Computed values

Formula & Space group & Theory & Result \\
\hline
NaTl2F3 & Immm & r²SCAN + SOC & VB spin splitting 0.00 meV; valence-band spin-splitting coefficient α 0.00 eV Å; conduction band spin-splitting energy 0.00 meV; spin-splitting coefficient αCB 0.00 eV Å \\
NbCl4F & P-1 & r²SCAN + SOC & VB spin splitting 0.00 meV; valence-band spin-splitting coefficient α 0.00 eV Å; conduction band spin-splitting energy 0.00 meV; spin-splitting coefficient αCB 0.00 eV Å \\
C4H5NO3 & P2_12_12_1 & r²SCAN + SOC & VB spin splitting 0.00 meV; conduction band spin-splitting energy 0.00 meV \\
MgTeO4 & Cmmm & r²SCAN + SOC & VB spin splitting 0.00 meV; valence-band spin-splitting coefficient α 0.00 eV Å; conduction band spin-splitting energy 0.00 meV; spin-splitting coefficient αCB 0.00 eV Å \\